Calculations on KAuF6 (space group R-3) with r2SCAN meta-GGA yield a ΔE_f of -1.70 eV/atom.

With r2SCAN meta-GGA, we obtain for KLuS2 (space group R-3m) a ΔE_f of -2.14 eV/atom.

With HSE06+D3, we obtain for CuAlSe2 (space group No. 26) a ΔE_f of -0.74 eV/atom.

With r2SCAN meta-GGA, we obtain for ZnSnV2O8 (space group No. 12) a ΔE_f of -2.21 eV/atom.

Calculations on ThInPo (space group No. 62) with r2SCAN meta-GGA yield a ΔE_f of -0.64 eV/atom.

Calculations on Ni9Sn2Bi2 (space group I4mm) with r2SCAN meta-GGA yield a ΔE_f of -0.03 eV/atom.

With r2SCAN meta-GGA, we obtain for LiCl·H2O (space group No. 13) a ΔE_f of -1.47 eV/atom. As measured, LiCl(H2O) (tetragonal) has a formation enthalpy of -712.3 kJ/mol (298 K).

With r2SCAN+rVV10, we obtain for RaCuN (space group No. 123) a ΔE_f of -0.28 eV/atom.

With DFT (PBE), we obtain for ZrCu2Cd (space group Fm-3m) a ΔE_f of -0.17 eV/atom.

With r2SCAN+rVV10, we obtain for CuGeCl3 (space group No. 146) a ΔE_f of -0.80 eV/atom.

Calculations on Na5(N3)Cl4 (space group No. 12) with r2SCAN meta-GGA yield a ΔE_f of -1.43 eV/atom.

Calculations on ZnGe5AsF (space group No. 74) with r2SCAN meta-GGA yield a ΔE_f of -0.51 eV/atom.